Calculated properties

fivefold-coordinated site on the α-AlF3 (01-12) surface, reaction Al(CH3COO)2* + F* + CH3COOH(g) → Al(CH3COO)3* + HF(g) at a top Al atom (originally bonded to 5 F), surface unit cell of 1.92 nm²
functional: RPBE//r2SCAN+rVV10
remark: not checked against measurements; a state may be metastable
ΔE_rxn for the ligand-uptake step: 1.59 eV